First-principles data

Compound	System	Method	Remark	Trap energy ET − EV for the +2/+1 transition, with EV of 4H-SiC [eV]	Trap energy ET − EV for the +1/0 transition, with EV of 4H-SiC [eV]
O_C defect near the polar-face SiO2/4H-SiC interface	interface 2: SiO2 on the (000-1) C-polar face of 4H-SiC, site 6.2 Å into the 4H-SiC, 4 Si neighbours	r2SCAN	one site in one model; the same calculation in HSE06 missed its lab check	1.68	2.05